DFT results

Sn3N4 (tin(IV) nitride) in P31c, No. 159 by PET-OMAD-S (machine-learned potential) -> bulk elastic modulus 128 GPa; vs measured: Sn3N4 (γ, spinel, Fd-3m): bulk modulus = 149 GPa (equation of state)